## gaseous Ba(nacnac)2, nacnac: N,N'-dimethyl-2,4-pentanediiminato
PBE0-D3(BJ) results
shortest center-to-ligand Ba-N distance: 2.589 Å
upper end of the range of central Ba to ligand N distances: 2.664 Å
intrinsic atomic orbital (IAO) charge of the central Ba atom: 1.87 e
Bader partial charge on the Ba centre: 1.58 e